First-principles data

| compound | space group | functional | lowest optical phonon at the zone centre (negative if imaginary) [cm⁻¹] |
|---|---|---|---|
| hexagonal TaAuAl | P63/mmc | SevenNet-l3i5 (machine-learned potential) | 51.38 |